Compound  Case  Functional  Remark  Charge state of lowest formation energy for EF from Ev to Ec of 4H-SiC [e]
Al on Si's site with added H near the interface of nitrided SiO2 on the polar faces of 4H-SiC  3.1 Å into the 4H-SiC from interface 1, the Si face, (0001), of 4H-SiC against nitrided SiO2  HISS  one site in one model; shallow levels aren't counted  0.00